{"compound": "monoclinic HfO2", "space_group": "P21/c", "system": "Se on O's site, on the O site with 3 Hf neighbours at a mean 2.08 Å, net spin 1 μB at charge +1 and 0 μB at charge 0", "method": "HISS", "remark": "it has rearranged away from the named sites; one charge is never the lowest (negative U); such values missed their lab check", "Eem^vert (e⁻ capture, initial q = +1) [eV]": 2.75, "vertical photoionisation energy for electron release from charge state 0 [eV]": 5.21}